DFT results

the gas-phase reaction BH2N(C(CH3)(NCH(CH3)2))(CH(CH3)2) → CH3CH(CH3)NC(CH3)NC(CH3)CH3 + BH3 by transition-state theory on ωB97M-V//PBE0-D3(BJ) with Lindemann falloff (remark: this method missed its lab check on main-group rates; the saddle lies below the separated products) -> log10 of the upper-bound first-order rate constant (s⁻¹) at 300 °C under 100 Pa of N2 -2.7
gas-phase reaction HfCpCl3 → HfCpCl2 + Cl by a collision-limit estimate on ωB97M(2)//PBE0-D3(BJ) with Lindemann falloff (remark: not checked against measurements) -> log10 of the upper-bound first-order rate constant (s⁻¹) at 300 °C under 100 Pa of N2 -28.0
gas-phase reaction Co(Me-amd)2 → CoH(Me-amd) + CH3NC(CH3)NCH2, Me-amd: N,N'-dimethylacetamidinate by transition-state theory on ωB97M(2)//ωB97M-V with Lindemann falloff (remark: the same calculation in ωB97M-V missed its lab check on main-group rates; the saddle lies below the separated products; a ground state's spin is unsure; a bond opens before this saddle, over an unknown barrier) -> log10 of the upper-bound first-order rate constant (s⁻¹) at 300 °C under 100 Pa of N2 -4.0